Computed values

1. tetragonal Ba8P5H in I-4, no. 82: r2SCAN+rVV10 Ba 5p electron count per atom (filled states) 6.0, mean energy of the filled barium 5p states measured from the valence band edge -13.01 eV, P 3p electron count per atom (filled states) 5.0, mean energy of the filled phosphorus 3p states measured from the valence band edge -0.76 eV, H 1s electron count per atom (filled states) 1.6, mean energy of the filled hydrogen 1s states measured from the valence band edge -2.75 eV
2. monoclinic Sc3Au2Ga4 in C2/m, no. 12: DFT (r2SCAN) Ga 4p electron count per atom (filled states) 2.6, DOS-weighted average of E − E_F over occupied Ga 4p states -3.41 eV
3. CoPd6Cu3 in P21/m: DFT (r2SCAN) Co 3d electron count per atom (filled states) 7.5, DOS-weighted average of E − E_F over occupied Co 3d states -2.71 eV, Pd 4d electron count per atom (filled states) 9.4, DOS-weighted average of E − E_F over occupied Pd 4d states -2.64 eV, Cu 3d electron count per atom (filled states) 9.8, DOS-weighted average of E − E_F over occupied Cu 3d states -2.12 eV
4. orthorhombic Hf2Co3Ni4 in Fmmm, no. 69: DFT (r2SCAN) Hf 5d electron count per atom (filled states) 3.2, DOS-weighted average of E − E_F over occupied Hf 5d states -2.79 eV, Co 3d electron count per atom (filled states) 7.8, DOS-weighted average of E − E_F over occupied Co 3d states -2.64 eV, Ni 3d electron count per atom (filled states) 8.8, DOS-weighted average of E − E_F over occupied Ni 3d states -1.85 eV
5. monoclinic Ag6Zn2In in C2/c, no. 15: DFT (r2SCAN) Ag 4d electron count per atom (filled states) 9.8, DOS-weighted average of E − E_F over occupied Ag 4d states -5.20 eV, Zn 3d electron count per atom (filled states) 10, DOS-weighted average of E − E_F over occupied Zn 3d states -7.78 eV, In 5s electron count per atom (filled states) 1.4, DOS-weighted average of E − E_F over occupied In 5s states -5.91 eV
6. rhombohedral K2TaTe3O12 in R-3m, no. 166: DFT (r2SCAN) K 3p electron count per atom (filled states) 6.0, DOS-weighted average of E − E_F over occupied K 3p states -14.59 eV, Ta 5d electron count per atom (filled states) 2.3, DOS-weighted average of E − E_F over occupied Ta 5d states -6.26 eV, Te 5s electron count per atom (filled states) 0.8, DOS-weighted average of E − E_F over occupied Te 5s states -11.60 eV
7. orthorhombic BaLaZn10 in Pmmm, no. 47: DFT (r2SCAN) Ba 5p electron count per atom (filled states) 6.0, DOS-weighted average of E − E_F over occupied Ba 5p states -13.51 eV, La 5d electron count per atom (filled states) 3.2, DOS-weighted average of E − E_F over occupied La 5d states -2.13 eV, La 4f electron count per atom (filled states) 0.2, DOS-weighted average of E − E_F over occupied La 4f states -1.47 eV
8. SrNiIrB2 in I-4m2: DFT (r2SCAN) Ni 3d electron count per atom (filled states) 8.8, DOS-weighted average of E − E_F over occupied Ni 3d states -2.81 eV, Ir 5d electron count per atom (filled states) 7.9, DOS-weighted average of E − E_F over occupied Ir 5d states -4.43 eV, B 2p electron count per atom (filled states) 2.7, DOS-weighted average of E − E_F over occupied B 2p states -3.87 eV
9. trigonal BiAlRhO6 in P-31c, no. 163: DFT (r2SCAN) Rh 4d electron count per atom (filled states) 6.9, DOS-weighted average of E − E_F over occupied Rh 4d states -3.59 eV, O 2p electron count per atom (filled states) 4.9, DOS-weighted average of E − E_F over occupied O 2p states -3.66 eV
10. EuAg2Al3 in P6/mmm: DFT (r2SCAN) Eu 5d electron count per atom (filled states) 1.9, DOS-weighted average of E − E_F over occupied Eu 5d states -2.66 eV, Eu 4f electron count per atom (filled states) 6.8, DOS-weighted average of E − E_F over occupied Eu 4f states -0.35 eV, Ag 4d electron count per atom (filled states) 9.7, DOS-weighted average of E − E_F over occupied Ag 4d states -5.80 eV
11. monoclinic Ce2MnO2Te2 in C2/m, no. 12: DFT (r2SCAN) O 2p electron count per atom (filled states) 4.8, mean energy of the filled oxygen 2p states measured from the valence band edge -4.93 eV, Te 5s electron count per atom (filled states) 1.7, mean energy of the filled tellurium 5s states measured from the valence band edge -11.32 eV, Te 5p electron count per atom (filled states) 4.7, mean energy of the filled tellurium 5p states measured from the valence band edge -2.81 eV
12. La6Cu2Sn7 in C2/m: DFT (r2SCAN) Sn 5s electron count per atom (filled states) 1.4, DOS-weighted average of E − E_F over occupied Sn 5s states -7.37 eV, Sn 5p electron count per atom (filled states) 2.8, DOS-weighted average of E − E_F over occupied Sn 5p states -2.21 eV